First-principles data

At the GGA-PBEsol level, BeCdSSe (R3m, No. 160) shows an elastic tensor component C13 of 44.28 GPa, an elastic tensor component C33 of 153.9 GPa, an elastic tensor component C44 of 24.18 GPa, a Poisson's ratio (Hill) of 0.320, a vL (polycrystal) of 4.557 km s⁻¹ and a polycrystalline transverse sound velocity of 2.344 km s⁻¹.
At the HSE level, VMnCd (I4mm, No. 107) shows an elastic tensor component C13 of 101.8 GPa, an elastic tensor component C33 of 183.9 GPa, an elastic tensor component C44 of 92.48 GPa, a Poisson's ratio (Hill) of 0.252, a vL (polycrystal) of 5.728 km s⁻¹ and a polycrystalline transverse sound velocity of 3.298 km s⁻¹.
At the r²SCAN level, FePb2 (I4/mcm, No. 140) shows an elastic tensor component C13 of 39.48 GPa, an elastic tensor component C33 of 111.2 GPa, an elastic tensor component C44 of 19.34 GPa, a maximum local spin moment of 3.054 μB, a Poisson's ratio (Hill) of 0.308 and a vL (polycrystal) of 2.880 km s⁻¹.
At the GGA-PBEsol level, SmLa2O4Br (P4/mmm, No. 123) shows an elastic tensor component C13 of 23.35 GPa, an elastic tensor component C33 of 70.96 GPa, an elastic tensor component C44 of 6.34 GPa, a maximum local spin moment of 4.983 μB and a Poisson's ratio (Hill) of 0.325.
At the rVV10 level, HfVSe2Te2 (P-3m1, No. 164) shows an elastic tensor component C13 of 20.98 GPa, an elastic tensor component C33 of 52.77 GPa, an elastic tensor component C44 of 16.05 GPa, a maximum local spin moment of 1.466 μB and a Poisson's ratio (Hill) of 0.308.
At the GGA-PBEsol level, Zn5Se3Te2 (R3m, No. 160) shows an elastic tensor component C13 of 34.12 GPa, an elastic tensor component C33 of 106.8 GPa, an elastic tensor component C44 of 22.95 GPa, a Poisson's ratio (Hill) of 0.301, a vL (polycrystal) of 4.094 km s⁻¹ and a polycrystalline transverse sound velocity of 2.184 km s⁻¹.
According to HSE06+D3(BJ), InGaS2 (R3m) has an elastic tensor component C13 of 14.67 GPa, an elastic tensor component C33 of 46.41 GPa, an elastic tensor component C44 of 13.53 GPa and a Poisson's ratio (Hill) of 0.251.
According to SOGGA, KLiZnSe2 (I-4m2, No. 119) has an elastic tensor component C13 of 14.36 GPa, an elastic tensor component C33 of 47.24 GPa, an elastic tensor component C44 of 10.23 GPa, a Poisson's ratio (Hill) of 0.266, a vL (polycrystal) of 3.575 km s⁻¹ and a polycrystalline transverse sound velocity of 2.018 km s⁻¹.
At the GGA-PBEsol level, LaYS2 (R3m, No. 160) shows an elastic tensor component C13 of 68.81 GPa, an elastic tensor component C33 of 157.7 GPa, an elastic tensor component C44 of 66.35 GPa, a polarization-averaged intraband plasma energy of 2.634 eV, an intraband plasma energy for polarisation parallel to the basal plane of 2.898 eV and a bare c-axis plasma frequency ωp,c of 2.006 eV.
According to GGA-PBEsol, SrPtSO6 (P312, No. 149) has an elastic tensor component C13 of 63.74 GPa, an elastic tensor component C33 of 142.3 GPa, an elastic tensor component C44 of 44.99 GPa, a Poisson's ratio (Hill) of 0.311, a vL (polycrystal) of 5.655 km s⁻¹ and a polycrystalline transverse sound velocity of 2.960 km s⁻¹.
At the GGA-PBEsol level, YScCuAg (P4mm, No. 99) shows an elastic tensor component C13 of 66.04 GPa, an elastic tensor component C33 of 130.6 GPa, an elastic tensor component C44 of 39.93 GPa, a polarization-averaged intraband plasma energy of 4.133 eV, an intraband plasma energy for polarisation parallel to the basal plane of 4.547 eV and a bare c-axis plasma frequency ωp,c of 3.147 eV.
According to HSEsol, MgCdZnTe3 (R3m) has an elastic tensor component C13 of 29.10 GPa, an elastic tensor component C33 of 80.10 GPa, an elastic tensor component C44 of 13.25 GPa, a Poisson's ratio (Hill) of 0.336, a vL (polycrystal) of 3.575 km s⁻¹ and a polycrystalline transverse sound velocity of 1.777 km s⁻¹.